formula  space group  method  result
orthorhombic Hf3NbC2N2  Cmmm  DFT-r2SCAN  calculated density 11.99 g/cc; mean NN distance 2.258 angstrom; lattice parameter a 6.454 angstrom; lattice parameter b 9.060 angstrom; lattice parameter c 3.222 angstrom; mean Nb-site bond distance (CN = 6) 2.282 angstrom
orthorhombic ordered Hf0.5Zr0.5Pd  Pmmm  DFT-PBEsol  calculated density 11.16 g/cc; mean NN distance 2.819 angstrom; lattice parameter a 3.125 angstrom; lattice parameter b 3.280 angstrom; lattice parameter c 7.001 angstrom; mean Pd-site bond distance (CN = 12) 2.971 angstrom
orthorhombic PtAsTe  Pmn21  DFT-r2SCAN  calculated density 9.845 g/cc; mean NN distance 2.591 angstrom; lattice parameter a 4.053 angstrom; lattice parameter b 5.231 angstrom; lattice parameter c 6.327 angstrom; mean As-site bond distance (CN = 4) 2.595 angstrom
triclinic Cd2Mg3ZnTe6  P1  DFT-r2SCAN  calculated density 4.686 g/cc; mean NN distance 2.741 angstrom; lattice parameter a 7.877 angstrom; lattice parameter b 7.883 angstrom; lattice parameter c 7.884 angstrom; mean Zn–neighbor distance (4 nearest neighbors) 2.671 angstrom